DFT results

PET-OMAD-S (machine-learned potential) predicts that CaAg5In in I-4m2 has a volume per atom of 19.5 Å³/atom.

r²SCAN gives Mg2BeHgZn2Te4S2 in P1 an average electronic part of the relative permittivity of 6.794 and a long-wavelength index of refraction (isotropic average) of 2.607.

evGW@r2SCAN predicts that K3InBr4 in I4/mmm has a calculated minimum direct band gap of 4.743 eV.

AM05 gives BaPd2Sn in R-3m, #166 a lowest zone-center optical phonon frequency (negative if imaginary) of 56.59 cm^-1.